At the PBE+D3(BJ) level, a freestanding sheet of trigonal zirconium(IV) molybdate (#164) (3 layers) shows an ionization potential of 8.83 eV.
At the PET-OMat-S (machine-learned potential) level, trigonal Co<sub>6</sub>Ge<sub>3</sub>Si<sub>3</sub>Ti (#156) shows a formation energy of -0.41 eV per atom.
According to r²SCAN, the (100) surface of KAuS (Cmcm) (15.7 Å film) has a calculated band gap of 2.39 eV.
According to PBEsol, C14 CaMg<sub>2</sub> has an a-axis lattice constant of 6.229 angstrom, a c lattice constant of 9.863 angstrom, a density of 1.778 g/cm^3, an avg. NN distance r<sub>NN</sub> of 3.225 angstrom and a separation of the closest pair of atoms of 3.062 angstrom. When it is measured, a = 6.225, c = 10.18 Å (hexagonal, X-ray diffraction).
At the MS2 level, cubic stannous telluride (110) (11.3 Å film) shows an electron work function of 4.39 eV. Measurements on SnTe (Fm-3m) find a work function of 5.1 eV (8e+20 carriers per cm³, p-type, from Al-Al2O3-SnTe junction, tunnelling).
According to PBE, monoclinic As<sub>4</sub>BaPd<sub>4</sub>Sr (#12) has an a-axis lattice constant of 11.35 angstrom, a unit-cell parameter b of 4.487 angstrom and a c lattice constant of 9.006 angstrom.
According to PBE, orthorhombic bismuth selenide iodide (010) (#62) (6.3 Å film) has an avg. NN distance r<sub>NN</sub> of 2.817 angstrom, a height difference between the highest and lowest nuclei in the film of 4.251 angstrom and a separation of the closest pair of atoms of 2.546 angstrom.
According to LDA, an In dopant on an Al site in γ-titanium monoaluminide (#123) (1 in 16) (remark: doubtful: it includes the strain energy of another functional's geometry) has a substitution energy of 0.38 eV.
According to EAM (force field), TiCu (P-6m2) (remark: doubtful: it relaxed to a cell whose proportions differ from the given one's by over 8%; without LO-TO splitting) has a highest Γ-point phonon frequency of 282 cm⁻¹.
According to PBE+D3(BJ), the (10-11) surface of BeF2 (P6222) (6.6 Å film) has an ionization potential of 9.34 eV.
According to PBE, an Al dopant on a Ge site in orthorhombic ordered Ge<sub>0.25</sub>Si<sub>0.75</sub>O<sub>2</sub> (#65) (1 in 4) has an a-axis lattice constant of 6.031 angstrom, a unit-cell parameter b of 6.104 angstrom, a c lattice constant of 5.489 angstrom, a mean dopant–neighbour distance over the 6 closest atoms of 1.887 angstrom and a volume change per atom of -0.355 %.
At the PBEsol level, monoclinic C<sub>2</sub>Ge<sub>3</sub>Si<sub>4</sub>Sn (#8) shows an average volume per atom of 17.4 Å³ per atom.